DFT results

r2SCAN+D3(BJ) gives V2Te (No. 129) (constrained to the Ta2Te lattice) a calculated band gap of 0.00 eV.

MACE-MPA-0 (machine-learned potential) gives CaMg2Au2 (I4/mmm) an elastic constant C44 of 15.14 GPa, a Poisson's ratio (Hill average) of 0.369, a longitudinal speed of sound in a polycrystal of 3.099 km/s, a transverse speed of sound in a polycrystal of 1.410 km/s and an elastic Debye temperature of 167.0 K.

DFT-LDA predicts that KLa2F7 (No. 65) has a calculated band gap of 5.79 eV.

DFT-LDA gives RhScBr6 (No. 5) (remark: doubtful: it includes the strain energy of another functional's geometry) a formation energy of -1.39 eV/atom.

GGA-PBEsol gives Ga3Al2BAs6 (No. 156) an elastic constant C44 of 39.56 GPa, a Poisson's ratio (Hill average) of 0.259, a Vickers hardness (empirical estimate) of 6.572 GPa, a longitudinal speed of sound in a polycrystal of 5.324 km/s, a transverse speed of sound in a polycrystal of 3.037 km/s and an elastic Debye temperature of 363.0 K.

vdW-DF-cx gives Cs2BiOF5 (I4mm) a volume of 22.2 Å³/atom.

r2SCAN meta-GGA predicts that RaTe2 (No. 15) has a formation energy of -1.34 eV/atom.

PET-OMAD-S (machine-learned potential) gives In3TiRh4 (No. 123) a shear modulus (Hill average) of 65.19 GPa, a Young's modulus (Hill average) of 173.7 GPa, an elastic constant C11 of 250.3 GPa, an elastic constant C12 of 120.6 GPa, an elastic constant C13 of 149.8 GPa and an elastic constant C33 of 213.1 GPa.

HISS gives Ga3AlBSb5 (Imm2) a calculated band gap of 0.78 eV.

N12 gives RuCu8 (No. 139) (pressure: 6 GPa) a calculated band gap of 0.00 eV.

GGA-PBEsol predicts that Li2AgGa3O6 (No. 12) has a mean electron effective mass of 0.49 m_e.

GGA-PBEsol predicts that RbLiSnCl6 (P312) (-1.6% biaxial strain in the (0001) plane) has a lowest optical phonon at the zone centre (negative if imaginary) of 50.14 cm⁻¹.

r2SCAN meta-GGA gives CuNiP (No. 216) a formation energy of -0.27 eV/atom.

GW (G₀W₀@HSE06) gives B1 magnesium oxide (under uniaxial strain of -2% in the [001] direction) a calculated smallest direct gap of 8.288 eV. In experiments on unstrained MgO (Fm-3m), the band gap is 7.7 eV (approximate).

AM05 predicts that Lu4SnC2Sb (P-6m2) has a formation energy of -0.66 eV/atom.

r2SCAN meta-GGA predicts that SrRuNiSi2 (No. 119) has a resistivity from phonons at 300 K (in the basal plane) of 22.35 μΩ cm, a resistivity from phonons at 300 K (along c) of 18.21 μΩ cm, an electron-phonon coupling constant λ of 0.277 and an electrons' mean free path at 300 K of 9.728 nm.

DFT-LDA gives Sr2NiCu (No. 160) a calculated band gap of 0.00 eV.

vdW-DF3-opt2 gives K2GaInO4 (P2/m) a volume of 13.4 Å³/atom.

r2SCAN+rVV10 gives Zn5NiO6 (No. 12) (+1.5% [100]/[010] shear strain) a largest spin moment on one atom of 1.657 μB, an energy relative to the unstrained cell of 0.553 meV/atom and a shear stress of 1.239 GPa.

PET-OMAD-S (machine-learned potential) predicts that FeNi3Al4 (No. 123) (+2.4% biaxial (100) strain at constant perpendicular cell length) (remark: without LO-TO splitting) has a highest zone-center phonon frequency of 357 cm-1.

GGA-PBEsol predicts that cadmium selenide (CdSe) (No. 136) has an elastic constant C33 of 82.13 GPa, an elastic constant C44 of 11.14 GPa and a Poisson's ratio (Hill average) of 0.423. Measurements on CdSe (P63mc) find a Poisson's ratio of 0.37.

r2SCAN meta-GGA gives ordered ZrTaSi0.5Ge0.5 (No. 74) a volume of 18.4 Å³/atom.

BLYP+D3 predicts that Mg2CdZnSe4 (Cm) has a volume of 26.2 Å³/atom.

EAM (force field) predicts that TiCu3 (No. 59) (under uniaxial strain of -0.5% in the [100] direction) has a volume of 13.2 Å³/atom.